B6NbTa2 (R-3m, No. 166) by GGA-PBEsol (remark: doubtful) => electronic DOS in a window of about ±0.4 eV centered on the Fermi energy 0.312 states/eV per atom
Na5Rb (P-3m1, No. 164) by GGA-PBEsol => electronic DOS in a window of about ±0.4 eV centered on the Fermi energy 0.543 states/eV per atom, maximum phonon frequency at Γ (simulation cell) 116.5 cm-1, enthalpy of mixing ΔH_mix with respect to pure Im-3m rubidium and Im-3m sodium 30.06 meV atom⁻¹